{"formula": "SrCaMg(BO3)2", "sg": "#8", "xc": "HSE06", "magnetic moment [μB per atom]": 0.0}
{"formula": "InGaO2", "sg": "R32", "xc": "r²SCAN+rVV10", "magnetic moment [μB per atom]": 0.0}
{"formula": "LiMgCuAl", "sg": "F-43m", "xc": "PBEsol", "magnetic moment [μB per atom]": 0.0}
{"formula": "Ta2Se3", "sg": "P21/m", "xc": "r²SCAN+rVV10", "magnetic moment [μB per atom]": 0.0}
{"formula": "Sr6Ru3O14", "sg": "#143", "xc": "r²SCAN", "remark": "the magnetic order is undecided", "magnetic moment [μB per atom]": 0.0}
{"formula": "Ge4Se3S", "sg": "#31", "xc": "HSE06", "magnetic moment [μB per atom]": 0.0}
{"formula": "SrPtSb", "sg": "#187", "xc": "r²SCAN", "magnetic moment [μB per atom]": 0.0}
{"formula": "Li3Sc5S8", "sg": "R-3m", "xc": "r²SCAN+rVV10", "magnetic moment [μB per atom]": 0.0}
{"formula": "Pr2AuP3", "sg": "#62", "xc": "r²SCAN", "remark": "4f moments left out", "magnetic moment [μB per atom]": 0.0}
{"formula": "Ba8Bi15SbO48", "sg": "#149", "xc": "r²SCAN", "magnetic moment [μB per atom]": 0.0}
{"formula": "BaAg2SnS4", "sg": "#23", "xc": "r²SCAN", "magnetic moment [μB per atom]": 0.0}
{"formula": "Hf3Co2Au3", "sg": "#189", "xc": "r²SCAN", "magnetic moment [μB per atom]": 0.0}
{"formula": "Cu2CdSnS4", "sg": "#82", "xc": "r²SCAN+rVV10", "magnetic moment [μB per atom]": 0.0}
{"formula": "double perovskite Ca3ReO6", "xc": "r²SCAN", "remark": "the magnetic order is undecided", "magnetic moment [μB per atom]": 0.0}
{"formula": "CeCu4Al", "sg": "Cmmm", "xc": "r²SCAN", "magnetic moment [μB per atom]": 0.0}
{"formula": "SmScO3", "sg": "Ibca", "xc": "r²SCAN", "remark": "4f moments left out", "magnetic moment [μB per atom]": 0.0}